According to DFT (r2SCAN), Fe2ZrSb [P63/mmc] (remark: not the ground state) has a density of states within about 0.2 eV of the Fermi energy of 0.651 states/eV per atom, a spin polarisation near the Fermi level of -26.62 %, a Voigt–Reuss–Hill shear modulus of 40.39 GPa, a Young's modulus E in the Hill approximation of 108.7 GPa, a C11 of 173.9 GPa and a C12 of 127.7 GPa.